Computed values

| compound | symmetry | functional | result |
|---|---|---|---|
| Ga₂LaSc₂ | I4/mmm, No. 139 | PET-OMAD-S (machine-learned potential) | formation energy -0.44 eV atom⁻¹ |
| Ge₂Nb₅Ti | Amm2, No. 38 | r2SCAN+D3(BJ)-ATM | density of electronic states g(E) within roughly 0.4 eV on either side of the Fermi level 0.692 states/eV per atom; formation energy referenced to the Cmcm phases of Ti₃Ge and Nb₃Ge 31.45 meV atom⁻¹ |